According to r²SCAN, tellurium(VI) oxide [#167] (remark: or more) has an electrons' distance to the next band at their edge of 5.00 eV.